First-principles data

orthorhombic copper germanium selenide
functional: r2SCAN meta-GGA
formation energy: -0.3 eV/atom
experiment: formation enthalpy -173.9 kJ/mol (298 K, EMF)

NaLi₂YAs₂ [P3̄m1]
functional: vdW-DF-C09
formation energy: -1.0 eV/atom

RbAgGaF₅ [Pmmm]
functional: PET-MAD-S 1.6 (machine-learned potential)
formation energy: -2.5 eV/atom

WAlSe₂S₂ [Cmmm]
functional: r²SCAN+SOC
formation energy: -0.6 eV/atom

InBPAs [Pmm2]
functional: DFT (PBEsol)
formation energy: 0.1 eV/atom

CaZn₅Te₆ [P3̄1m]
functional: r²SCAN+SOC
formation energy: -0.4 eV/atom

HgZnS2 [I-42d]
functional: r²SCAN+D3(BJ)-ATM
formation energy: -0.6 eV/atom

ordered ZrTe₀.₂₅S₀.₇₅ [Pmm2]
functional: HSE06 hybrid DFT
formation energy: -1.5 eV/atom